the cleavage of the Ge–H bond in the germanium cluster model Ge(GeH3)3–H by HF in aqueous solution (with 3 extra water molecules treated explicitly, 1 mol L⁻¹ etchant, direct pathway involving no adduct) was studied in LC-ωPBE-D3(BJ)/SMD//B3LYP-D4 (remark: this method missed its lab check; the change with temperature is unreliable; ωB97M-V's barriers for Ge and SiGe are far above those from measured etch rates), where its log10 of the pseudo-first-order Eyring rate constant per bond in s⁻¹ at 80 °C and 1 mol/L etchant equals -10.7. Within ωB97M-V/SMD//B3LYP-D4 with no outer waters, aqueous [Sc(C4H4O6)(H2O)4]⁺ (pentagonal bipyramidal, singlet, ligand bound by 1 alcohol OH and 2 carboxyl O, protonated at alcohol O and coordinated alcohol O; ligand, in any protonation state: L-tartrate) is found to have a lowest Wiberg bond index (WBI) among the Sc–carboxyl O bonds of 0.44, a WBI_max for Sc–O(carboxyl) of 0.52, a Wiberg bond order from Sc to the ligand's alcohol OH of 0.28, a lowest Sc–OH2 Wiberg bond index of 0.33 and a largest Sc–O(water) Wiberg bond index of 0.34. A surface Si atom (bonded to 3 Co and 3 Si, and to C of the adsorbate; 0.6 Å above the adsorbate-free surface's top heavy atom) beside intact adsorbed acetone on bare CoSi2(111), ending in a Si-Co-Si trilayer (coverage 0.91 per nm²) was studied in RPBE ΔSCF on r2SCAN+rVV10 geometries (remark: its lab check passed, but had no case like this; a bond of the surface opens), where its binding energy E_b of the silicon 2p3/2 level with respect to the Fermi energy after calibration to one experimental line equals 99.40 eV and its binding energy offset of the silicon 2p3/2 photoemission peak from the substrate's own peak equals -0.09 eV. Within rev-vdW-DF2, AlBr2I on Al-terminated Al3Ta(110) is found to have a shortest interfacial Al–Ta bond, adsorbate Al to surface Ta of 2.68 Å, a shortest adsorbate-surface Al-Al bond length of 2.89 Å, a shortest interfacial Br–Al bond, adsorbate Br to surface Al of 2.67 Å, a shortest interfacial I–Al bond, adsorbate I to surface Al of 3.11 Å, an Al–Br bond length in the adsorbate of 2.47 Å and an Al–I bond length in the adsorbate of 2.70 Å. a vacant O site near the interface of (001)-oriented monoclinic HfO2 on amorphous SiO2 (2.2 Å into the amorphous SiO2 from interface 1, total charge 0, reaction: among the atoms of Si-Si + HF, a step that breaks Hf-F, O-Si, Si-F, Si-O and Si-H and forms Si-H and Si-F) was studied in r2SCAN (remark: one path at one site in one model; not checked against measurements), where its initial-state energy relative to the isolated neutral site and gas-phase HF equals -3.63 eV and its final-state energy relative to the isolated neutral site and gas-phase HF equals -1.83 eV. Within PBE0-D3(BJ)//ωB97X-D3(BJ), the gas-phase dissociation Si(O)HMe → Si(O)H + CH3 (remark: not checked against measurements) is found to have a BDE(0 K) of 3.50 eV. Within HSE06 on r2SCAN geometries, an H atom (neighbours Ga at 1.59 Å (which has 3 O), Zn at 1.82 Å (3 O); nearest O at 2.62 and 2.88 Å) at an O vacancy holding two H (charge +1; as two H on metals; the missing O was bonded to 2 Ga and 1 Zn; nearest metals Ga at 1.7 Å, Zn at 1.8 Å, Ga at 2.9 Å, Zn at 3.5 Å and Zn at 3.5 Å) in amorphous Ga-Zn mixed oxide with a molar Ga-to-Zn ratio of 1:5 (remark: a learned potential made the glass; this form is never the stable one in HSE06) is found to have a ¹H Fermi contact hyperfine coupling of 48.5 MHz, a smallest-magnitude eigenvalue of the ¹H hyperfine matrix of 45.4 MHz, a principal ¹H hyperfine coupling constant of intermediate magnitude of 47.1 MHz and a largest-magnitude principal value of the ¹H hyperfine tensor of 53.1 MHz. HfO2 in P21/c (baddeleyite, a < b < c, β = 100°, (010) biaxial loading, ε_xx = ε_yy > 0, σ_zz = 0 with z normal to the plane) was studied in r2SCAN (remark: on a k-mesh that may miss the band edges), where its theoretical E_g (ε_biaxial = 0%) equals 4.55 eV, its theoretical E_g (ε_biaxial = 0.8%) equals 4.56 eV, its theoretical E_g (ε_biaxial = 2%) equals 4.64 eV, its theoretical E_g (ε_biaxial = 3%) equals 4.70 eV and its theoretical E_g (ε_biaxial = 4%) equals 4.72 eV. Within r2SCAN+rVV10, the reaction O-H* + Ru(dmpd)2 → O-Ru(dmpd)* + Hdmpd (Ru(dmpd)2 = bis(2,4-dimethylpentadienyl)ruthenium) at a full inhibitor layer of acetic acid (bound by AcOH + OH* → C2H3O2* + H2O; 3.4 per nm²), less one molecule per cell, on amorphous SiO2 with 4.1 OH/nm² (in-plane cell area 1.45 nm²) (remark: not checked against measurements; a lower path may exist; a spectator ligand has slipped on or left its metal; an unconfirmed saddle; one patch of a glass that a learned potential made; the slab has a lower form) is found to have an E_TS − E(separated reactants) of 1.30 eV, an activation energy E_a referenced to the adsorbed state of 2.08 eV and a transition-state destabilization by the inhibitor (positive if raised), inhibited minus uninhibited surface at their respective best sites of 1.20 eV. The Al_{i} defect in sapphire (Al2O3) (charge 0, spin 1/2, about C3 symmetry, nucleus: Al with 3 O at 1.80 Å and 1 Al at 2.24 Å, part of the defect, 2.42 Å from the atom with the most spin) was studied in r2SCAN on HSE06 geometries (remark: the state is in doubt; the isotropic part lacks core polarization), where its isotropic ²⁷Al HFCC equals 389 MHz and its axial part b of the aluminum-27 hyperfine interaction (A∥ = A_iso + 2b) equals 44.3 MHz. Within PBEsol, Y-doped polar orthorhombic ZrO2 (Pca2₁) with Y on 6.25% of cation sites and charge-compensating vacancies on 1.56% of O sites ((111)-oriented film, ε = -3% (biaxial), one Zr30Y2O63 special quasirandom structure, monodomain, x1 along the long cell axis, x3 along P referenced to fluorite) (remark: not checked against measurements) is found to have a d33,f along the film normal of -6.51 pm/V. Within r2SCAN+rVV10, a free-standing (-111) slab of monoclinic (P21/c) HfO2 with 6 cation layers (bare, doped with 1 Nb for Hf and 1 N for O per 44 Å² cell, dopants in the outermost cation layer) (remark: not checked against measurements) is found to have an ECN_av(Nb) of 5.4, an average length of the bonds formed by niobium of 2.012 Å, an average Bader charge of Nb of 2.69 e, a mean number of cations bound to N of 4, an average length of the bonds formed by nitrogen of 2.130 Å and an average Bader charge of N of -1.54 e. Within rev-vdW-DF2, SiCl3(a) → SiCl2(a) + Cl(a) on the W(110) facet (remark: not checked against measurements) is found to have a reaction energy E_rxn, non-interacting separate adsorbates of -0.83 eV. Within r2SCAN+rVV10, CNMe adsorbed on bare Cu(111) (molecular adsorption, coverage 1.14 nm⁻²) is found to have a closest bonding distance of adsorbate C to surface Cu of 1.95 Å, a largest C-N bond length change, adsorbed minus free molecule of 0.037 Å and a largest C-H bond length change, adsorbed minus free molecule of 0.009 Å. The C_{Nb} defect in B-Nb2O5 in C2/c was studied in r2SCAN, where its shortest C–O bond length, q = +3 equals 1.29 Å, its displacement of C from the lattice site in charge state +3 equals 1.53 Å, its shortest C–O bond length, q = -1 equals 1.25 Å and its displacement of C from the lattice site in charge state -1 equals 1.13 Å. Within r2SCAN+rVV10, anatase TiO2 co-doped with 4 In and 4 Ta on Ti sites per 8 formula units (lowest-energy configuration found, relaxed to zero stress, space group P2/c, parent anatase axes with a ≤ b) (remark: this method missed its lab check) is found to have an ω_soft (E ∥ a) of 217 cm⁻¹, a frequency of the b-polarised soft phonon of 217 cm⁻¹, a soft-mode frequency along the c axis of 280 cm⁻¹, a soft-mode dielectric strength normalised to the sum over all polar phonons (E ∥ a) of 0.12, a soft-mode fraction of the ionic dielectric constant along b of 0.12 and a proportion of the ionic dielectric response along c arising from the soft phonon of 0.14.